At the r2SCAN+U level, Gd4Mo4O11 (Pbam) shows an average Gd Bader charge of 2.16 e, an average Mo Bader charge of 1.45 e and an average O Bader charge of -1.31 e. According to r2SCAN+rVV10, (C6H10O4N2)Cl2 (P-1) has an average C Bader charge of 0.53 e, an average H Bader charge of 0.54 e, an average O Bader charge of -1.20 e, an average N Bader charge of -1.17 e and an average Cl Bader charge of -0.73 e. According to r2SCAN, AgRuSbO6 (C2/c) has an average Ag Bader charge of 1.12 e, an average Ru Bader charge of 2.13 e, an average Sb Bader charge of 3.02 e and an average O Bader charge of -1.05 e. At the r2SCAN level, La3ZnIn2 (P-3m1) shows an average La Bader charge of 1.19 e, an average Zn Bader charge of -0.94 e and an average In Bader charge of -1.32 e. At the r2SCAN+rVV10 level, Au(O2)F (C2221) shows an average Au Bader charge of 1.19 e, an average O Bader charge of -0.29 e and an average F Bader charge of -0.61 e. At the r2SCAN level, La12Co6Bi (Im-3) shows an average La Bader charge of 0.88 e, an average Co Bader charge of -1.37 e and an average Bi Bader charge of -1.72 e. At the r2SCAN+U level, CsNaPuF6 (P-31c) shows an average Cs Bader charge of 0.95 e, an average Na Bader charge of 0.91 e, an average Pu Bader charge of 2.72 e and an average F Bader charge of -0.76 e. At the r2SCAN level, La2Ir3ZnAs4 (P-4m2) shows an average La Bader charge of 1.60 e, an average Ir Bader charge of -0.84 e, an average Zn Bader charge of 0.42 e and an average As Bader charge of -0.28 e. According to r2SCAN+rVV10, SnIr2S5 (P2/m) has an average Sn Bader charge of 1.33 e, an average Ir Bader charge of 0.45 e and an average S Bader charge of -0.45 e. At the r2SCAN+U level, Sr2CoReO6 (P21/c) shows an average Sr Bader charge of 1.64 e, an average Co Bader charge of 1.44 e, an average Re Bader charge of 2.81 e and an average O Bader charge of -1.25 e. At the r2SCAN level, MnAg2Au (I4/mmm) shows an average Mn Bader charge of 0.92 e, an average Ag Bader charge of -0.10 e and an average Au Bader charge of -0.73 e. At the r2SCAN level, Ru2AlSn (P4/mmm) shows an average Ru Bader charge of -1.30 e, an average Al Bader charge of 1.94 e and an average Sn Bader charge of 0.66 e. At the r2SCAN+U level, Ba3Y2NpO9 (Immm) shows an average Ba Bader charge of 1.59 e, an average Y Bader charge of 2.19 e, an average Np Bader charge of 2.80 e and an average O Bader charge of -1.33 e. According to r2SCAN, ScTiO (P4/nmm) has an average Sc Bader charge of 1.58 e, an average Ti Bader charge of -0.05 e and an average O Bader charge of -1.54 e. According to r2SCAN, CeIrSn (P-62m) has an average Ce Bader charge of 1.47 e, an average Ir Bader charge of -1.57 e and an average Sn Bader charge of 0.11 e. According to r2SCAN, Ag4O2N2S (Pna21) has an average Ag Bader charge of 0.52 e, an average O Bader charge of -1.39 e, an average N Bader charge of -1.41 e and an average S Bader charge of 3.54 e. According to r2SCAN, SrCuSi (P-6m2) has an average Sr Bader charge of 1.39 e, an average Cu Bader charge of -0.61 e and an average Si Bader charge of -0.78 e. At the r2SCAN+rVV10 level, La6Sb2PSe3 (C2/m) shows an average La Bader charge of 1.59 e, an average Sb Bader charge of -1.65 e, an average P Bader charge of -1.89 e and an average Se Bader charge of -1.45 e. According to r2SCAN, Ti5NbRh2 (I4/mmm) has an average Ti Bader charge of 0.94 e, an average Nb Bader charge of -0.71 e and an average Rh Bader charge of -2.00 e. According to r2SCAN, V2FeNi (P4/mmm) has an average V Bader charge of 0.89 e, an average Fe Bader charge of -0.79 e and an average Ni Bader charge of -1.00 e. At the r2SCAN level, BiScO3 (R-3) shows an average Bi Bader charge of 1.91 e, an average Sc Bader charge of 2.09 e and an average O Bader charge of -1.33 e. According to r2SCAN, Ba2MgZn4Ga3 (P-4m2) has an average Ba Bader charge of 1.19 e, an average Mg Bader charge of 1.34 e, an average Zn Bader charge of -0.52 e and an average Ga Bader charge of -0.55 e. At the r2SCAN level, Fe2NiPd (I4/mmm) shows an average Fe Bader charge of 0.44 e, an average Ni Bader charge of -0.16 e and an average Pd Bader charge of -0.73 e. According to r2SCAN, WNi8Ir2 (P-1) has an average W Bader charge of 0.84 e, an average Ni Bader charge of -0.01 e and an average Ir Bader charge of -0.38 e. According to r2SCAN, K2WO4 (C2/m) has an average K Bader charge of 0.88 e, an average W Bader charge of 2.87 e and an average O Bader charge of -1.16 e. According to r2SCAN+rVV10, Sn3F8 (P21/c) has an average Sn Bader charge of 2.06 e and an average F Bader charge of -0.77 e. According to r2SCAN+rVV10, ZrP2Se (Pm) has an average Zr Bader charge of 1.81 e, an average P Bader charge of -0.38 e and an average Se Bader charge of -1.06 e. At the r2SCAN level, BaYScO4 (Pnma) shows an average Ba Bader charge of 1.54 e, an average Y Bader charge of 2.19 e, an average Sc Bader charge of 2.03 e and an average O Bader charge of -1.44 e. At the r2SCAN level, Mn4Pd15Au (P4/mmm) shows an average Mn Bader charge of 0.97 e, an average Pd Bader charge of -0.25 e and an average Au Bader charge of -0.17 e. According to r2SCAN, Y8Cu2S (C2/m) has an average Y Bader charge of 0.80 e, an average Cu Bader charge of -2.33 e and an average S Bader charge of -1.77 e. At the r2SCAN level, SrMgSn2 (P4/mmm) shows an average Sr Bader charge of 1.23 e, an average Mg Bader charge of 1.23 e and an average Sn Bader charge of -1.23 e. At the r2SCAN+rVV10 level, Ba2BiTe (Cmcm) shows an average Ba Bader charge of 1.33 e, an average Bi Bader charge of -1.22 e and an average Te Bader charge of -1.43 e.